First-principles data

Compound, Case, Theory, Remark, Result
In2O3 in the amorphous phase, "O atom (bonded to 3 In; 3.89 Å from the defect) at interstitial H (charge +1; as a hydroxyl; nearest metals In at 2.6 Å, In at 2.7 Å, In at 3.1 Å, In at 3.3 Å and In at 3.4 Å)", HSE06 on r2SCAN geometries, such values missed their lab check; a learned potential made the glass; includes a lasting rearrangement of the glass, ¹⁷O quadrupolar coupling constant C_Q 5.80 MHz
Ga2O3 in the amorphous phase, "O atom (bonded to 3 Ga; 3.74 Å from the defect) at an O vacancy (charge +2; the missing O was bonded to 4 Ga; nearest metals Ga at 2.1 Å, Ga at 2.1 Å, Ga at 2.3 Å, Ga at 2.4 Å and Ga at 3.1 Å)", LAK on r2SCAN geometries, such values missed their lab check; a learned potential made the glass, ¹⁷O quadrupolar coupling constant C_Q 5.64 MHz
"amorphous mixed oxide of indium, gallium and zinc in the atomic proportions 1:1:2", "O atom (bonded to 2 In and 1 Ga; 3.21 Å from the defect) at an O vacancy with one H 4.3 Å away (charge -1; as H on metal; the missing O was bonded to 2 In and 2 Zn; the metals nearest to the vacant site are In at 1.7 Å, Zn at 1.9 Å, Zn at 2.0 Å, Zn at 2.6 Å and Zn at 3.3 Å)", HSE06 on r2SCAN geometries, "such values missed their lab check; a learned potential made the glass; it may ionize in a larger cell; metals trap two of the electrons, and in HSE06 such forms are almost never as stable as charge +1; includes a lasting rearrangement of the glass", ¹⁷O quadrupolar coupling constant C_Q 3.37 MHz
"amorphous mixed oxide of indium, gallium and zinc in the atomic proportions 3:1:2", "O atom (bonded to 3 In and 1 Zn; to 2 In and 2 Zn without the defect; 2.78 Å from the defect) at two interstitial H from a split H2 (charge 0; as one H on metal and a hydroxyl; the metals nearest to either H are Zn at 1.6 Å, Zn at 1.9 Å, Ga at 2.3 Å, Zn at 2.5 Å and In at 2.7 Å)", HSE06 on r2SCAN geometries, "such values missed their lab check; a learned potential made the glass; includes a lasting rearrangement of the glass; the sign means little, as η is near 1", ¹⁷O quadrupolar coupling constant C_Q 1.70 MHz
amorphous gallium-zinc oxide (1:2 Ga:Zn), "O atom (bonded to 1 Ga and 2 Zn at 1.83 to 1.96 Å) (the lower in coupling of 2 such), defect-free, quenched sample 7", HSE06 on r2SCAN geometries, "such values missed their lab check; a learned potential made the glass; the sign means little, as η is near 1", ¹⁷O quadrupolar coupling constant C_Q -3.93 MHz
"amorphous mixed oxide of indium, gallium and zinc in the atomic proportions 2:3:1", "O atom (bonded to 3 Ga; to 1 In and 3 Ga without the defect; 2.73 Å from the defect) at an O vacancy holding two H (charge +2; as one H on metal and a hydroxyl; the missing O was bonded to 1 In and 2 Ga; nearest metals Ga at 1.8 Å, In at 2.2 Å, Ga at 2.5 Å, Ga at 3.4 Å and Ga at 3.8 Å)", HSE06 on r2SCAN geometries, such values missed their lab check; a learned potential made the glass, ¹⁷O quadrupolar coupling constant C_Q -3.49 MHz
amorphous gallium-zinc oxide (5:1 Ga:Zn), "O atom (bonded to 2 Ga and 1 Zn; 2.94 Å from the defect) at an O vacancy (charge +2; the missing O was bonded to 3 Ga; nearest metals Ga at 2.2 Å, Ga at 2.3 Å, Ga at 2.4 Å, Ga at 2.9 Å and Ga at 3.3 Å)", HSE06 on r2SCAN geometries, such values missed their lab check; a learned potential made the glass, ¹⁷O quadrupolar coupling constant C_Q 5.40 MHz
"amorphous mixed oxide of indium, gallium and zinc in the atomic proportions 10:1:1", "O atom (bonded to 4 In; 2.88 Å from the defect) at an O vacancy (charge +2; the missing O was bonded to 2 In and 2 Zn; nearest metals Zn at 2.2 Å, In at 2.3 Å, In at 2.5 Å, Zn at 2.5 Å and In at 3.4 Å)", r2SCAN meta-GGA, such values missed their lab check; a learned potential made the glass, ¹⁷O quadrupolar coupling constant C_Q 2.22 MHz; quadrupolar asymmetry 0.40
amorphous Ga-Zn oxide (Ga:Zn = 2:1), "O atom (bonded to 2 Ga and 1 Zn; 2.49 Å from the defect) at interstitial H (charge -1; as a hydroxyl; nearest metals Ga at 2.4 Å, Zn at 2.6 Å, Zn at 2.7 Å, Zn at 3.1 Å and Ga at 3.2 Å)", r2SCAN meta-GGA, "such values missed their lab check; a learned potential made the glass; metals trap two of the electrons; the sign means little, as η is near 1", ¹⁷O quadrupolar coupling constant C_Q 5.12 MHz; quadrupolar asymmetry 0.91
amorphous gallium-zinc oxide (1:5 Ga:Zn), "O atom (neighbours Zn at 1.91 Å (which has 4 O), Zn at 1.92 Å (4 O), Zn at 1.92 Å (4 O), Zn at 2.41 Å (4 O); 2.79 Å from the defect) at interstitial H (charge -1; as H on metal; nearest metals Zn at 1.6 Å, Zn at 1.6 Å, Zn at 2.8 Å, Zn at 2.9 Å and Zn at 3.2 Å)", LAK on r2SCAN geometries, such values missed their lab check; a learned potential made the glass; usually not the lowest form at this charge; includes a lasting rearrangement of the glass, ¹⁷O quadrupolar coupling constant C_Q 2.09 MHz; quadrupolar asymmetry 0.47
amorphous In-Ga-Zn oxide (In:Ga:Zn = 2:1:2), "O atom (bonded to 1 In and 2 Zn; 2.99 Å from the defect) at an O vacancy (charge 0; the missing O was bonded to 2 In and 1 Zn; nearest metals In at 1.9 Å, Zn at 2.3 Å, Zn at 2.6 Å, In at 2.7 Å and Zn at 3.2 Å)", HSE06 on r2SCAN geometries, such values missed their lab check; a learned potential made the glass; it may ionize in a larger cell, ¹⁷O quadrupolar coupling constant C_Q 5.48 MHz
"amorphous mixed oxide of indium, gallium and zinc in the atomic proportions 1:3:6", "O atom (bonded to 4 Zn; 2.98 Å from the defect) at an O vacancy (charge +2; the missing O was bonded to 2 Ga and 2 Zn; nearest metals Zn at 2.1 Å, Ga at 2.5 Å, Zn at 2.5 Å, Ga at 3.3 Å and Ga at 3.3 Å)", HSE06 on r2SCAN geometries, such values missed their lab check; a learned potential made the glass; includes a lasting rearrangement of the glass, ¹⁷O quadrupolar coupling constant C_Q -2.39 MHz
amorphous indium-zinc oxide (1:5 In:Zn), "O atom (bonded to 4 Zn; 3.68 Å from the defect) at interstitial H (charge +1; as a hydroxyl; nearest metals Zn at 2.2 Å, Zn at 2.4 Å, Zn at 2.5 Å, Zn at 2.6 Å and Zn at 3.0 Å)", LAK on r2SCAN geometries, such values missed their lab check; a learned potential made the glass; includes a lasting rearrangement of the glass, ¹⁷O quadrupolar coupling constant C_Q 3.96 MHz
"amorphous mixed oxide of indium, gallium and zinc in the atomic proportions 3:1:1", "O atom (bonded to 1 In, 1 Ga and 1 Zn at 1.87 to 2.03 Å), defect-free, quenched sample 8", HSE06 on r2SCAN geometries, such values missed their lab check; a learned potential made the glass, ¹⁷O quadrupolar coupling constant C_Q 4.90 MHz
amorphous indium-zinc oxide (1:2 In:Zn), "O atom (bonded to 1 In and 3 Zn; 3.47 Å from the defect) at interstitial H (charge -1; as H on metal; nearest metals Zn at 1.6 Å, In at 2.2 Å, Zn at 2.4 Å, Zn at 3.1 Å and In at 3.3 Å)", HSE06 on r2SCAN geometries, such values missed their lab check; a learned potential made the glass; usually not the lowest form at this charge, ¹⁷O quadrupolar coupling constant C_Q 2.40 MHz
amorphous In-Ga-Zn oxide (In:Ga:Zn = 5:1:6), "O atom (bonded to 1 In and 3 Zn at 1.94 to 2.22 Å), defect-free, quenched sample 5", HSE06 on r2SCAN geometries, such values missed their lab check; a learned potential made the glass, ¹⁷O quadrupolar coupling constant C_Q 1.36 MHz
"amorphous mixed oxide of indium, gallium and zinc in the atomic proportions 5:1:3", "O atom (bonded to 3 In and 1 Ga at 2.14 to 2.22 Å), defect-free, quenched sample 6", HSE06 on r2SCAN geometries, "such values missed their lab check; a learned potential made the glass; the sign means little, as η is near 1", ¹⁷O quadrupolar coupling constant C_Q 1.82 MHz
amorphous indium-gallium oxide (3:1 In:Ga), "O atom (bonded to 4 In; 3.14 Å from the defect) at interstitial H (charge -1; as H on metal; nearest metals In at 1.8 Å, In at 2.1 Å, In at 2.3 Å, In at 2.8 Å and In at 3.5 Å)", HSE06 on r2SCAN geometries, such values missed their lab check; a learned potential made the glass; usually not the lowest form at this charge, ¹⁷O quadrupolar coupling constant C_Q 3.37 MHz
amorphous In-Ga-Zn oxide (In:Ga:Zn = 1:2:1), "O atom (bonded to 2 Ga and 2 Zn; 2.72 Å from the defect) at interstitial H (charge +1; as a hydroxyl; nearest metals Zn at 2.4 Å, Ga at 2.5 Å, In at 2.7 Å, Zn at 2.8 Å and Zn at 2.9 Å)", HSE06 on r2SCAN geometries, such values missed their lab check; a learned potential made the glass, ¹⁷O quadrupolar coupling constant C_Q 2.41 MHz
amorphous indium-gallium oxide (1:5 In:Ga), "O atom (bonded to 3 Ga; 3.16 Å from the defect) at an O vacancy holding one H (charge +1; as H on metal; the missing O was bonded to 3 Ga; nearest metals Ga at 2.0 Å, Ga at 2.1 Å, Ga at 2.2 Å, In at 3.5 Å and In at 3.7 Å)", LAK on r2SCAN geometries, such values missed their lab check; a learned potential made the glass, ¹⁷O quadrupolar coupling constant C_Q 5.19 MHz
a-InGaZnO4 (cooling rate 3 K/ps), "O atom (bonded to 1 In, 1 Ga and 2 Zn; 2.81 Å from the defect) at an O vacancy holding one H (charge -1; as H on metal; the missing O was bonded to 2 In and 1 Zn; nearest metals In at 1.8 Å, In at 1.9 Å, Zn at 2.2 Å, Ga at 3.3 Å and Zn at 3.5 Å)", HSE06 on r2SCAN geometries, "such values missed their lab check; a learned potential made the glass; it may ionize in a larger cell; metals trap two of the electrons, and in HSE06 such forms are almost never as stable as charge +1", ¹⁷O quadrupolar coupling constant C_Q 2.78 MHz
amorphous In-Ga-Zn oxide (In:Ga:Zn = 3:2:1), "O atom (bonded to 2 In and 1 Ga at 1.84 to 2.15 Å), defect-free, quenched sample 4", r2SCAN meta-GGA, such values missed their lab check; a learned potential made the glass, ¹⁷O quadrupolar coupling constant C_Q 5.21 MHz; quadrupolar asymmetry 0.50
amorphous indium-gallium oxide (1:1 In:Ga), "O atom (bonded to 1 In and 2 Ga; 3.81 Å from the defect) at interstitial H (charge -1; as H on metal; nearest metals In at 1.7 Å, Ga at 2.7 Å, In at 2.8 Å, Ga at 2.8 Å and Ga at 3.4 Å)", LAK on r2SCAN geometries, such values missed their lab check; a learned potential made the glass; usually not the lowest form at this charge, ¹⁷O quadrupolar coupling constant C_Q 4.89 MHz
"amorphous mixed oxide of indium, gallium and zinc in the atomic proportions 1:4:1", "O atom (bonded to 1 In and 2 Ga; 3.01 Å from the defect) at an O vacancy holding two H (charge +2; as one H on metal and a hydroxyl; the missing O was bonded to 1 In, 1 Ga and 1 Zn; nearest metals Ga at 2.1 Å, Zn at 2.2 Å, In at 2.7 Å, Ga at 2.8 Å and Zn at 3.1 Å)", LAK on r2SCAN geometries, such values missed their lab check; a learned potential made the glass, ¹⁷O quadrupolar coupling constant C_Q 6.15 MHz
amorphous indium-gallium oxide (1:2 In:Ga), "O atom (bonded to 2 In and 2 Ga; 3.32 Å from the defect) at interstitial H (charge -1; as a hydroxyl; nearest metals Ga at 2.5 Å, Ga at 2.6 Å, In at 2.9 Å, In at 3.1 Å and Ga at 3.3 Å)", r2SCAN meta-GGA, "such values missed their lab check; a learned potential made the glass; it may ionize in a larger cell; metals trap two of the electrons, and in HSE06 such forms are almost never as stable as charge +1", ¹⁷O quadrupolar coupling constant C_Q -2.22 MHz; quadrupolar asymmetry 0.17
"amorphous mixed oxide of indium, gallium and zinc in the atomic proportions 1:3:2", "O atom (bonded to 1 In and 2 Ga; 3.06 Å from the defect) at an O vacancy holding two H (charge 0; as two H on metals; the missing O was bonded to 1 Ga and 3 Zn; nearest metals Zn at 1.7 Å, Zn at 2.0 Å, Ga at 2.3 Å, Zn at 2.9 Å and Ga at 3.2 Å)", r2SCAN meta-GGA, such values missed their lab check; a learned potential made the glass, ¹⁷O quadrupolar coupling constant C_Q 3.92 MHz; quadrupolar asymmetry 0.38
"amorphous mixed oxide of indium, gallium and zinc in the atomic proportions 2:1:3", "O atom (bonded to 2 In, 1 Ga and 1 Zn at 1.89 to 2.31 Å), defect-free, quenched sample 4", HSE06 on r2SCAN geometries, such values missed their lab check; a learned potential made the glass, ¹⁷O quadrupolar coupling constant C_Q 2.29 MHz
"amorphous mixed oxide of indium, gallium and zinc in the atomic proportions 4:1:1", "O atom (bonded to 3 In; 2.45 Å from the defect) at an O vacancy holding one H (charge -1; as H on metal; the missing O was bonded to 3 In; nearest metals In at 1.4 Å, In at 2.2 Å, In at 2.6 Å, In at 3.6 Å and Ga at 3.8 Å)", LAK on r2SCAN geometries, "such values missed their lab check; a learned potential made the glass; metals trap two of the electrons, and in HSE06 such forms are almost never as stable as charge +1; includes a lasting rearrangement of the glass", ¹⁷O quadrupolar coupling constant C_Q 3.36 MHz
amorphous gallium-zinc oxide (1:1 Ga:Zn), "O atom (bonded to 2 Ga and 1 Zn; 2.69 Å from the defect) at interstitial H (charge -1; as H on metal; nearest metals Zn at 1.7 Å, Ga at 1.8 Å, Zn at 3.1 Å, Zn at 3.2 Å and Ga at 3.2 Å)", r2SCAN meta-GGA, such values missed their lab check; a learned potential made the glass; usually not the lowest form at this charge, ¹⁷O quadrupolar coupling constant C_Q 4.43 MHz; quadrupolar asymmetry 0.55
amorphous indium-zinc oxide (1:1 In:Zn), "O atom (bonded to 1 In and 2 Zn at 1.88 to 2.04 Å), defect-free, quenched sample 5", HSE06 on r2SCAN geometries, such values missed their lab check; a learned potential made the glass, ¹⁷O quadrupolar coupling constant C_Q 3.68 MHz
amorphous indium-gallium oxide (2:1 In:Ga), "O atom (bonded to 4 In at 2.10 to 2.31 Å), defect-free, quenched sample 5", HSE06 on r2SCAN geometries, "such values missed their lab check; a learned potential made the glass; the sign means little, as η is near 1", ¹⁷O quadrupolar coupling constant C_Q 2.39 MHz
amorphous In-Ga-Zn oxide (In:Ga:Zn = 2:1:1), "O atom (neighbours Ga at 1.86 Å (which has 4 O), Ga at 1.90 Å (3 O), Zn at 1.99 Å (4 O); 3.15 Å from the defect) at an O vacancy with one H 2.6 Å away (charge -1; as H on metal; the missing O was bonded to 1 In, 1 Ga and 2 Zn; the metals nearest to the vacant site are Ga at 1.6 Å, In at 1.7 Å, Zn at 2.2 Å, Zn at 2.3 Å and Zn at 3.6 Å)", LAK on r2SCAN geometries, "such values missed their lab check; a learned potential made the glass; metals trap two of the electrons, and in HSE06 such forms are almost never as stable as charge +1", ¹⁷O quadrupolar coupling constant C_Q 4.61 MHz; quadrupolar asymmetry 0.32